Computed values

DFT (PBEsol) predicts that Zn<sub>2</sub>TaN<sub>3</sub> [C2/m] has a mean distance from Zn to its 6 nearest neighbours of 2.220 Å.

HSE06 hybrid DFT predicts that MgZn<sub>3</sub>W<sub>4</sub>O<sub>16</sub> [C2] has a mean distance from Zn to its 6 nearest neighbours of 2.123 Å and a mean distance from Mg to its 6 nearest neighbours of 2.104 Å.

DFT (PBEsol) gives ZnPb2SnSe2S2 [P21/m] a mean distance from Zn to its 6 nearest neighbours of 2.796 Å.

r2SCAN meta-GGA predicts that Pb<sub>2</sub>ZnSnSe<sub>2</sub>Te<sub>2</sub> [P-1] has a mean distance from Zn to its 6 nearest neighbours of 2.919 Å.